double perovskite Ca₂ScNbO₆; DFT (r2SCAN); formation energy -3.42 eV/atom
K2Rh5B4 in Fmmm; DFT (r2SCAN); formation energy -0.26 eV/atom